formula; symmetry; system; method; result
1T-HfSe₂; P3̄m1; +1.6% uniaxial strain along [1-100], other dimensions held; HSE06+D3; lowest zone-center optical phonon frequency (negative if imaginary) 103.6 cm⁻¹
tetragonal LiBSe₂; I4̄2d; at 3 GPa; HSE; calculated electronic band gap 2.61 eV